Simulation summary

| Formula | Symmetry | Case | Method | Remark | Result |
|---|---|---|---|---|---|
| ordered Al0.5Ga1.5O3 | No. 146 | -1.6% (10-10) biaxial strain | DFT (PBEsol) | - | average volume per atom 9 A^3/atom |
| CoPt2Si6 | No. 139 | - | DFT (PBE) | - | elastic constant C33 223.4 GPa; elastic constant C44 50.06 GPa |
| Ca4Ni6SO16 | No. 42 | - | PBE+U | - | cell parameter a 13.18 Å; cell parameter along the b axis 13.18 Å; unit cell dimension c 9.342 Å |
| ordered Ga0.5Al0.5Sb | No. 8 | ε_[010] = +1.5%, uniaxial | DFT (r2SCAN) | - | calculated smallest direct gap 0.797 eV |
| WPtS4 | P2/m | at 1 GPa | r2SCAN+rVV10 | - | calculated E_gap 0.0 eV |
| ordered Cd0.625Zn0.375Te | No. 8 | - | PBE+D3 | - | average volume per atom 33 A^3/atom |
| Ag3Fe2TaO6 | No. 12 | - | PBE+U | - | largest local magnetic moment (spin contribution) 3.720 μB |
| GeSi5C5Sn | No. 8 | - | PET-MAD-S 1.6 (machine-learned potential) | - | compression modulus 172 GPa |
| ordered Sc0.5In0.5N | No. 12 | -0.5% (001) biaxial strain | DFT (LDA) | - | electron effective mass m* 0.43 m_e |
| TmCoAl | No. 38 | - | DFT (PBE) | - | average volume per atom 17 A^3/atom |
| Sb2Te3 | - | free-standing 2D crystal | PBE+D3(BJ) | - | lowest zone-center optical phonon frequency (negative if imaginary) 47.59 cm^-1 |
| cubic perovskite CsCaCl3 | No. 221 | -1.5% (110) biaxial strain | DFT (PBE) | without LO-TO splitting | maximum zone-center phonon frequency (no LO-TO splitting) 264 cm^-1 |
| AgCu2Sn | No. 216 | - | DFT (PBE) | - | enthalpy of formation 0.1 eV atom⁻¹ |
| TaNbN2 | P-6m2 | -1% biaxial strain in the (0001) plane | DFT (PBE) | - | cell parameter a 2.943 Å; unit cell dimension c 5.621 Å; mass density 11.89 g/cm^3; nearest-neighbor distance averaged over all atoms 2.205 Å; shortest center-to-vertex distance in the Ta coordination polyhedron 2.204 Å; d_max from Ta to its first coordination shell 2.204 Å |
| Sr2InVO6 | Fm-3m | +0.75% shear strain between [110] and [001] | PW91 | doubtful | electron effective mass m* 2.07 m_e |
| Zr4CoPt3Si4 | Pm | - | SevenNet-l3i5 (machine-learned potential) | - | lowest zone-center optical phonon frequency (negative if imaginary) 80.13 cm^-1 |